DFT results

[r²SCAN] HoPtSi (holmium platinum silicide) [Pnma, #62]: magnetic moment = 1.31 μ_B/atom
[r²SCAN] oP10-FeB4 (001) surface, 7.5 Å slab: magnetic moment = 0.09 μ_B/atom
[GGA-PBEsol] Nd2Al2SiGe3 [P3m1, #156]: magnetic moment = 0.87 μ_B/atom
[GGA-PBEsol] Sr2GdO4 (strontium gadolinium oxide) [Pbam, #55], (010) surface plane, 5.0 Å slab: magnetic moment = 0.86 μ_B/atom
[GGA-PBEsol] EuI2 (europium iodide) [Pnma, #62], (100) surface plane, 12.1 Å slab: magnetic moment = 2.33 μ_B/atom
[HISS] intermetallic Mn3Fe4 (110) surface [C2/m, #12], 7.6 Å slab (remark: doubtful: the result may owe much to the strain of another method's geometry): magnetic moment = 3.01 μ_B/atom
[HSE] RhMn3Te8 [R-3m]: magnetic moment = 0.73 μ_B/atom
[HSE] KCrO2 [P63/mmc] (remark: not the ground state): magnetic moment = 0.75 μ_B/atom
[HSE] BaOsF6 (barium osmium fluoride) [R-3m, #166]: magnetic moment = 0.25 μ_B/atom
[AM05] AuCrTe2 (gold chromium telluride) [R-3m, #166]: magnetic moment = 0.75 μ_B/atom
[LDA] intermetallic TaCoAl2 (110) surface [P4/mmm, #123], 8.0 Å slab: magnetic moment = 0.06 μ_B/atom
[r²SCAN] Mn5FeCo4 [P4/mmm], (110) surface, 4.0 Å film: magnetic moment = 3.10 μ_B/atom
[LDA] intermetallic ZrTaCo3Ni [R3m, #160] (remark: doubtful: the smearing may have much effect on the result): magnetic moment = 0.00 μ_B/atom
[GGA-PBEsol] intermetallic Co4Ni4Cu5Ru [Pm, #6]: magnetic moment = 0.59 μ_B/atom
[rVV10] USb [Pm-3m], (110) surface, 13.0 Å film: magnetic moment = 1.51 μ_B/atom
[LDA] intermetallic Mn2Al3Ga3 [C222, #21]: magnetic moment = 0.47 μ_B/atom